DFT results

Formula & Space group & Case & Method & Calculated band-gap energy [eV] \\
\hline
Ge$_{2}$SeTe (11$\bar{2}$0) & #160 & 8.2 Å slab & r²SCAN & 1.02 \\
RbKNaLiTe$_{2}$ & #25 & - & HSE & 2.94 \\
Sc$_{4}$RhInGa$_{2}$ (10$\bar{1}$0) & #166 & 5.5 Å slab & r²SCAN & 0.00 \\
Au$_{3}$Sb$_{2}$ (10$\bar{1}$1) & #164 & 9.5 Å slab & r²SCAN & 0.00 \\
ZrIn2Ga & I4/mmm & (100) surface, 8.2 Å film & WC & 0.00 \\
Al$_{3}$VO$_{6}$ & #8 & - & r²SCAN & 0.32 \\
CsNaPo (100) & #129 & 13.4 Å slab & HSEsol & 1.90 \\
GaAlNAs (100) & #31 & 3.5 Å slab & HSE & 2.80 \\